Relaxed structures from a DFT study of HCO adsorbed on Rh(111) precovered with 1.3 (Cp) per nm²

They can include metastable forms and reference structures, such as a clean host or a free molecule. Learned potentials proposed many of the starting structures, and made any amorphous part.

A slab (C11H11ORh100), relaxed in rev-vdW-DF2 with the first 50 atoms held:
123
Lattice="13.4753 0 0 -6.7377 11.67 0 0 0 22.5" pbc="T T F"
Rh 0 1.556 6
Rh 2.695 1.556 6
Rh 5.39 1.556 6
Rh 8.085 1.556 6
Rh 10.78 1.556 6
Rh -1.347 3.89 6
Rh 1.348 3.89 6
Rh 4.043 3.89 6
Rh 6.738 3.89 6
Rh 9.433 3.89 6
Rh -2.695 6.224 6
Rh 0 6.224 6
Rh 2.695 6.224 6
Rh 5.39 6.224 6
Rh 8.085 6.224 6
Rh -4.043 8.558 6
Rh -1.347 8.558 6
Rh 1.348 8.558 6
Rh 4.043 8.558 6
Rh 6.738 8.558 6
Rh -5.39 10.892 6
Rh -2.695 10.892 6
Rh 0 10.892 6
Rh 2.695 10.892 6
Rh 5.39 10.892 6
Rh 1.348 0.778 8.2
Rh 4.043 0.778 8.2
Rh 6.738 0.778 8.2
Rh 9.433 0.778 8.2
Rh 12.128 0.778 8.2
Rh 0 3.112 8.2
Rh 2.695 3.112 8.2
Rh 5.39 3.112 8.2
Rh 8.085 3.112 8.2
Rh 10.78 3.112 8.2
Rh -1.347 5.446 8.2
Rh 1.348 5.446 8.2
Rh 4.043 5.446 8.2
Rh 6.738 5.446 8.2
Rh 9.433 5.446 8.2
Rh -2.695 7.78 8.2
Rh 0 7.78 8.2
Rh 2.695 7.78 8.2
Rh 5.39 7.78 8.2
Rh 8.085 7.78 8.2
Rh -4.043 10.114 8.2
Rh -1.347 10.114 8.2
Rh 1.348 10.114 8.2
Rh 4.043 10.114 8.2
Rh 6.738 10.114 8.2
Rh -1.344 2.334 10.353
Rh 1.353 2.335 10.355
Rh 4.04 2.333 10.357
Rh 6.735 2.343 10.358
Rh 9.43 2.336 10.357
Rh -2.693 4.675 10.355
Rh 0.005 4.683 10.356
Rh 2.698 4.663 10.357
Rh 5.387 4.685 10.378
Rh 8.077 4.683 10.379
Rh -1.343 7.016 10.376
Rh 1.359 7.008 10.398
Rh 4.04 6.987 10.396
Rh 6.735 7 10.373
Rh 9.421 6.995 10.373
Rh -2.688 9.319 10.376
Rh 0.003 9.332 10.374
Rh 2.688 9.322 10.384
Rh 5.392 9.321 10.366
Rh 8.08 9.325 10.366
Rh -4.036 11.66 10.359
Rh -1.34 11.66 10.364
Rh 1.338 11.661 10.365
Rh 4.034 11.66 10.359
Rh 6.739 11.663 10.354
Rh 2.688 1.519 12.516
Rh -0.004 1.552 12.527
Rh 5.387 1.561 12.523
Rh 8.09 1.566 12.524
Rh 10.783 1.56 12.526
Rh -1.337 3.875 12.523
Rh 6.725 3.852 12.51
Rh 9.452 3.875 12.521
Rh -2.696 6.198 12.518
Rh -0.018 6.196 12.507
Rh -4.029 8.564 12.51
Rh 4.038 8.585 12.512
Rh -5.399 10.898 12.524
Rh -2.723 10.903 12.512
Rh 2.724 10.922 12.515
Rh 5.398 10.909 12.524
Rh 4.02 3.847 12.617
Rh 1.336 3.858 12.631
Rh 2.695 6.244 12.568
Rh 6.743 8.585 12.606
Rh -0.004 10.921 12.6
Rh 5.399 6.224 12.675
Rh 8.106 6.216 12.693
Rh -1.365 8.556 12.699
Rh 1.353 8.574 12.694
C 2.682 4.242 14.161
O 2.694 5.49 14.528
C 6.738 8.013 14.643
C -0.012 10.371 14.642
C 6.02 5.753 14.722
C 7.497 5.764 14.732
C 5.567 7.114 14.693
C 7.925 7.135 14.701
C -0.745 8.116 14.737
C 0.732 8.118 14.736
C -1.19 9.482 14.701
C 1.169 9.486 14.702
H 2.669 3.499 14.987
H 5.437 4.919 15.113
H 8.086 4.939 15.135
H -1.323 7.283 15.142
H 1.319 7.283 15.12
H 4.587 7.433 15.053
H 8.892 7.483 15.068
H -2.16 9.825 15.066
H 2.138 9.831 15.066
H 6.728 8.963 15.188
H -0.014 11.326 15.179

A slab (C11H11ORh100), relaxed in rev-vdW-DF2 with the first 50 atoms held:
123
Lattice="13.4753 0 0 -6.7377 11.67 0 0 0 22.5" pbc="T T F"
Rh 0 1.556 6
Rh 2.695 1.556 6
Rh 5.39 1.556 6
Rh 8.085 1.556 6
Rh 10.78 1.556 6
Rh -1.347 3.89 6
Rh 1.348 3.89 6
Rh 4.043 3.89 6
Rh 6.738 3.89 6
Rh 9.433 3.89 6
Rh -2.695 6.224 6
Rh 0 6.224 6
Rh 2.695 6.224 6
Rh 5.39 6.224 6
Rh 8.085 6.224 6
Rh -4.043 8.558 6
Rh -1.347 8.558 6
Rh 1.348 8.558 6
Rh 4.043 8.558 6
Rh 6.738 8.558 6
Rh -5.39 10.892 6
Rh -2.695 10.892 6
Rh 0 10.892 6
Rh 2.695 10.892 6
Rh 5.39 10.892 6
Rh 1.348 0.778 8.2
Rh 4.043 0.778 8.2
Rh 6.738 0.778 8.2
Rh 9.433 0.778 8.2
Rh 12.128 0.778 8.2
Rh 0 3.112 8.2
Rh 2.695 3.112 8.2
Rh 5.39 3.112 8.2
Rh 8.085 3.112 8.2
Rh 10.78 3.112 8.2
Rh -1.347 5.446 8.2
Rh 1.348 5.446 8.2
Rh 4.043 5.446 8.2
Rh 6.738 5.446 8.2
Rh 9.433 5.446 8.2
Rh -2.695 7.78 8.2
Rh 0 7.78 8.2
Rh 2.695 7.78 8.2
Rh 5.39 7.78 8.2
Rh 8.085 7.78 8.2
Rh -4.043 10.114 8.2
Rh -1.347 10.114 8.2
Rh 1.348 10.114 8.2
Rh 4.043 10.114 8.2
Rh 6.738 10.114 8.2
Rh -1.345 2.335 10.354
Rh 1.353 2.335 10.354
Rh 4.041 2.333 10.358
Rh 6.734 2.343 10.359
Rh 9.429 2.336 10.357
Rh -2.694 4.674 10.354
Rh 0.005 4.682 10.355
Rh 2.698 4.661 10.358
Rh 5.386 4.686 10.379
Rh 8.077 4.683 10.377
Rh -1.346 7.014 10.376
Rh 1.359 7.004 10.389
Rh 4.04 6.987 10.395
Rh 6.734 7.001 10.373
Rh 9.421 6.995 10.373
Rh -2.686 9.32 10.376
Rh -0.001 9.334 10.373
Rh 2.693 9.327 10.373
Rh 5.393 9.322 10.367
Rh 8.082 9.324 10.366
Rh -4.035 11.66 10.36
Rh -1.335 11.658 10.374
Rh 1.332 11.662 10.374
Rh 4.035 11.661 10.358
Rh 6.739 11.664 10.354
Rh 2.689 1.522 12.516
Rh -0.003 1.553 12.527
Rh 5.388 1.57 12.523
Rh 8.089 1.574 12.524
Rh 10.784 1.562 12.525
Rh -1.339 3.874 12.523
Rh 6.723 3.856 12.512
Rh 9.449 3.876 12.522
Rh -2.696 6.198 12.519
Rh -0.021 6.194 12.509
Rh -4.028 8.563 12.509
Rh 4.033 8.59 12.512
Rh -5.396 10.899 12.524
Rh -2.722 10.904 12.51
Rh 2.724 10.926 12.514
Rh 5.396 10.909 12.524
Rh 1.335 3.862 12.631
Rh 4.016 3.853 12.622
Rh 2.687 6.254 12.575
Rh 1.352 8.571 12.581
Rh 6.746 8.587 12.604
Rh 5.394 6.229 12.673
Rh 8.103 6.216 12.694
Rh -1.358 8.545 12.699
Rh 0.002 10.915 12.7
C 2.67 4.264 14.164
O 2.672 5.511 14.529
C 6.751 8.016 14.642
C 0.897 8.819 14.631
C 6 5.766 14.721
C 7.477 5.756 14.731
C 5.568 7.135 14.69
C 7.926 7.12 14.702
C -0.459 8.235 14.693
C -1.426 9.299 14.738
C 0.714 10.283 14.701
C -0.691 10.581 14.741
H 2.66 3.522 14.992
H 4.592 7.469 15.047
H 5.405 4.943 15.116
H 8.054 4.922 15.133
H -0.64 7.222 15.057
H 8.897 7.45 15.075
H 1.493 10.955 15.065
H -1.119 11.497 15.149
H 1.724 8.335 15.162
H 6.754 8.967 15.186
H -2.431 9.208 15.152

A slab (C11H11ORh100), relaxed in rev-vdW-DF2 with the first 50 atoms held:
123
Lattice="13.4753 0 0 -6.7377 11.67 0 0 0 22.5" pbc="T T F"
Rh 0 1.556 6
Rh 2.695 1.556 6
Rh 5.39 1.556 6
Rh 8.085 1.556 6
Rh 10.78 1.556 6
Rh -1.347 3.89 6
Rh 1.348 3.89 6
Rh 4.043 3.89 6
Rh 6.738 3.89 6
Rh 9.433 3.89 6
Rh -2.695 6.224 6
Rh 0 6.224 6
Rh 2.695 6.224 6
Rh 5.39 6.224 6
Rh 8.085 6.224 6
Rh -4.043 8.558 6
Rh -1.347 8.558 6
Rh 1.348 8.558 6
Rh 4.043 8.558 6
Rh 6.738 8.558 6
Rh -5.39 10.892 6
Rh -2.695 10.892 6
Rh 0 10.892 6
Rh 2.695 10.892 6
Rh 5.39 10.892 6
Rh 1.348 0.778 8.2
Rh 4.043 0.778 8.2
Rh 6.738 0.778 8.2
Rh 9.433 0.778 8.2
Rh 12.128 0.778 8.2
Rh 0 3.112 8.2
Rh 2.695 3.112 8.2
Rh 5.39 3.112 8.2
Rh 8.085 3.112 8.2
Rh 10.78 3.112 8.2
Rh -1.347 5.446 8.2
Rh 1.348 5.446 8.2
Rh 4.043 5.446 8.2
Rh 6.738 5.446 8.2
Rh 9.433 5.446 8.2
Rh -2.695 7.78 8.2
Rh 0 7.78 8.2
Rh 2.695 7.78 8.2
Rh 5.39 7.78 8.2
Rh 8.085 7.78 8.2
Rh -4.043 10.114 8.2
Rh -1.347 10.114 8.2
Rh 1.348 10.114 8.2
Rh 4.043 10.114 8.2
Rh 6.738 10.114 8.2
Rh 0.01 0.004 10.37
Rh 10.792 0 10.36
Rh -1.343 2.349 10.379
Rh 1.349 2.348 10.374
Rh 4.042 2.332 10.354
Rh 6.732 2.335 10.354
Rh 9.434 2.338 10.351
Rh -2.683 4.662 10.379
Rh 0.004 4.666 10.377
Rh 2.69 4.665 10.377
Rh 5.391 4.658 10.359
Rh 8.085 4.684 10.36
Rh -4.043 7.01 10.377
Rh -1.343 6.991 10.363
Rh 1.346 6.989 10.365
Rh 4.052 6.986 10.377
Rh 6.728 7.008 10.396
Rh -2.71 9.321 10.378
Rh -0.004 9.327 10.352
Rh 2.701 9.328 10.358
Rh 5.407 9.326 10.374
Rh 8.086 9.333 10.374
Rh -4.051 11.666 10.369
Rh -1.358 11.662 10.357
Rh 1.348 11.667 10.355
Rh -0.005 1.532 12.509
Rh 5.396 1.519 12.513
Rh 8.083 1.549 12.525
Rh 10.755 1.546 12.522
Rh 2.714 1.552 12.523
Rh 9.406 3.867 12.525
Rh -2.708 6.226 12.508
Rh 2.705 6.248 12.507
Rh 8.095 6.198 12.506
Rh -1.33 8.559 12.519
Rh 1.345 8.574 12.526
Rh 4.021 8.571 12.521
Rh -2.664 10.9 12.514
Rh 0.01 10.886 12.523
Rh 2.687 10.893 12.528
Rh 5.357 10.909 12.514
Rh 4.058 3.852 12.626
Rh 6.741 3.862 12.631
Rh 0.002 6.244 12.601
Rh 5.375 6.252 12.582
Rh -5.383 10.916 12.604
Rh -1.367 3.881 12.702
Rh 1.371 3.886 12.681
Rh -4.023 8.559 12.695
Rh 6.725 8.571 12.694
C 5.394 4.237 14.163
O 5.369 5.485 14.528
C 0.01 5.673 14.639
C -5.367 10.357 14.641
C -0.712 3.412 14.733
C 0.766 3.425 14.727
C -1.163 4.777 14.704
C 1.197 4.795 14.691
C -4.657 8.095 14.733
C 7.342 8.111 14.734
C -4.196 9.455 14.7
C 6.919 9.483 14.701
H 5.406 3.496 14.991
H -1.288 2.58 15.139
H 1.361 2.603 15.128
H -2.132 5.105 15.085
H 2.168 5.141 15.053
H -4.086 7.258 15.137
H 6.744 7.284 15.12
H -3.224 9.783 15.071
H 5.951 9.834 15.065
H 0.009 6.624 15.183
H -5.354 11.305 15.189

A slab (C11H11ORh100), relaxed in rev-vdW-DF2 with the first 50 atoms held:
123
Lattice="13.4753 0 0 -6.7377 11.67 0 0 0 22.5" pbc="T T F"
Rh 0 1.556 6
Rh 2.695 1.556 6
Rh 5.39 1.556 6
Rh 8.085 1.556 6
Rh 10.78 1.556 6
Rh -1.347 3.89 6
Rh 1.348 3.89 6
Rh 4.043 3.89 6
Rh 6.738 3.89 6
Rh 9.433 3.89 6
Rh -2.695 6.224 6
Rh 0 6.224 6
Rh 2.695 6.224 6
Rh 5.39 6.224 6
Rh 8.085 6.224 6
Rh -4.043 8.558 6
Rh -1.347 8.558 6
Rh 1.348 8.558 6
Rh 4.043 8.558 6
Rh 6.738 8.558 6
Rh -5.39 10.892 6
Rh -2.695 10.892 6
Rh 0 10.892 6
Rh 2.695 10.892 6
Rh 5.39 10.892 6
Rh 1.348 0.778 8.2
Rh 4.043 0.778 8.2
Rh 6.738 0.778 8.2
Rh 9.433 0.778 8.2
Rh 12.128 0.778 8.2
Rh 0 3.112 8.2
Rh 2.695 3.112 8.2
Rh 5.39 3.112 8.2
Rh 8.085 3.112 8.2
Rh 10.78 3.112 8.2
Rh -1.347 5.446 8.2
Rh 1.348 5.446 8.2
Rh 4.043 5.446 8.2
Rh 6.738 5.446 8.2
Rh 9.433 5.446 8.2
Rh -2.695 7.78 8.2
Rh 0 7.78 8.2
Rh 2.695 7.78 8.2
Rh 5.39 7.78 8.2
Rh 8.085 7.78 8.2
Rh -4.043 10.114 8.2
Rh -1.347 10.114 8.2
Rh 1.348 10.114 8.2
Rh 4.043 10.114 8.2
Rh 6.738 10.114 8.2
Rh -1.335 2.334 10.361
Rh 1.361 2.339 10.371
Rh 4.041 2.328 10.372
Rh 6.724 2.327 10.357
Rh 9.43 2.333 10.354
Rh -2.694 4.669 10.352
Rh 0.009 4.682 10.381
Rh 2.696 4.678 10.374
Rh 5.385 4.655 10.357
Rh 8.078 4.671 10.352
Rh -4.044 7.011 10.359
Rh -1.332 6.995 10.374
Rh 1.352 7 10.375
Rh 4.042 6.984 10.396
Rh 6.723 6.995 10.378
Rh -5.39 9.35 10.373
Rh -2.689 9.347 10.38
Rh 0.004 9.326 10.362
Rh 2.688 9.323 10.367
Rh 5.384 9.331 10.355
Rh -6.721 11.662 10.372
Rh -4.04 11.668 10.375
Rh -1.361 11.659 10.377
Rh 1.342 11.663 10.355
Rh 4.045 11.667 10.356
Rh 5.42 1.536 12.505
Rh -0.034 1.568 12.513
Rh 8.096 1.558 12.524
Rh 10.775 1.557 12.525
Rh -1.374 3.877 12.524
Rh 1.353 3.863 12.511
Rh 9.419 3.882 12.522
Rh -2.711 6.202 12.52
Rh 8.1 6.228 12.519
Rh -4.046 8.521 12.509
Rh -1.361 8.557 12.508
Rh 4.063 8.592 12.513
Rh 6.733 8.567 12.523
Rh 0.018 10.889 12.518
Rh 2.695 10.908 12.528
Rh 5.376 10.895 12.522
Rh 2.693 1.566 12.603
Rh 4.064 3.869 12.612
Rh 6.746 3.869 12.626
Rh 5.412 6.265 12.586
Rh 1.344 8.583 12.6
Rh -0.023 6.214 12.698
Rh 2.692 6.232 12.671
Rh -5.409 10.887 12.697
Rh -2.682 10.88 12.7
C 5.413 4.255 14.16
O 5.4 5.498 14.53
C 2.702 1.003 14.642
C 1.334 8.016 14.64
C 1.516 0.124 14.703
C 3.877 0.106 14.702
C 0.608 5.758 14.732
C 2.085 5.768 14.722
C 0.159 7.123 14.702
C 2.518 7.136 14.687
C -4.791 10.423 14.735
C -3.313 10.412 14.734
H 5.421 3.512 14.989
H 3.496 7.47 15.039
H 4.849 0.436 15.074
H 0.549 0.47 15.069
H 0.03 4.926 15.138
H 2.684 4.948 15.117
H -0.812 7.452 15.075
H -5.38 9.598 15.138
H -2.739 9.579 15.142
H 2.708 1.95 15.193
H 1.333 8.968 15.182
